Calculated properties

[DFT-r2SCAN] AlCrHfRu(110) surface in F-43m, #216, 6.6 Å thin film: specific surface energy = 2.39 J/m^2
[r²SCAN+SOC] Ruddlesden-Popper O4Sr2Ti(100) surface in I4/mmm, #139, 3.9 Å thin film: specific surface energy = 0.95 J/m^2
[DFT-r2SCAN] NbPt9Zn2 in P4/mmm: electronic density of states near the Fermi level (within about 0.4 eV) = 0.586 states/eV per atom
[DFT-r2SCAN] Al2CaO6Si in Cc, #9, point defect Zn_Al (4-fold site), 1 out of 8: total spin moment ms of the cell = 1 Bohr magnetons, largest atomic spin magnetic moment = 0.432 Bohr magnetons
[DFT-HSE06] Cs2PbTe2 in C2/c, #15, point defect P_Te, 1 out of 12: ΔE_sub = 2.23 eV
[DFT-PBEsol] BCsH4 in F-43m, #216: formation energy per atom = -0.41 eV per atom [measured: BCsH4 (Fm-3m): formation enthalpy -264 kJ/mol (298 K)]
[r²SCAN+SOC] HfCu8In3 in Cm, Ag substituting for In (next to 12 Cu, 3 Hf and 1 In), 1 in 9 (remark: doubtful: it includes the strain energy of another functional's geometry): ΔE_sub = -0.07 eV
[DFT-HSE06] Ag3In in C2/m, #12, point defect V_Ag^0 (site 3 of 3), supercell size: 32 atoms: electronic density of states near the Fermi level (within about 0.4 eV) = 0.277 states/eV per atom
[rMS-RPBEl] BiGeTe3 in P-31m, #162 (remark: doubtful): average electron effective mass = 0.10 m_e
[DFT-r2SCAN] Sr2AuBi in Fm-3m, (110) surface, 11.1 Å film: specific surface energy = 0.54 J/m^2
[optPBE-vdW] Ag4CuIn in P4/mmm, #123, point defect V_Cu^0, 24-site supercell, all Δμ = 0 relative to the elemental phases (remark: doubtful: it includes the strain energy of another functional's geometry): formation energy = 0.24 eV
[DFT-PBEsol] NiAs-type SeTi, point defect Pd_Ti, 1 out of 18: electronic density of states near the Fermi level (within about 0.4 eV) = 0.679 states/eV per atom
[DFT-r2SCAN] Ag5Al2Au5 in C2/m, #12, point defect Hg_Al, 1 out of 6: electronic density of states near the Fermi level (within about 0.4 eV) = 0.266 states/eV per atom
[DFT-r2SCAN] In3Ga2Sb5 in Cm, neutral Sb vacancy (next to 1 Ga and 3 In), 30-atom cell, from the pure elements: formation energy = 2.62 eV
[DFT-HSE06] Cd3S4Te2Zn3 in P3m1, #156, point defect Ag_Zn (site 3 of 3), 1 out of 12 (remark: doubtful: a missing or small moment may come from starting with too little spin, or none): total spin moment ms of the cell = 0.000 Bohr magnetons, largest atomic spin magnetic moment = 0.000 Bohr magnetons
[mBEEF] ZrV2B2 in I4/mmm, (100) surface, 8.5 Å film: electronic density of states near the Fermi level (within about 0.2 eV) = 0.810 states/eV per atom